First-principles data

According to DFT (r2SCAN), Br2CsLi (space group #123) (remark: doubtful: it includes the strain energy of another functional's geometry) has an energy of mixing from LiBr and CsBr in the Fm-3m structure of 282.0 meV/atom.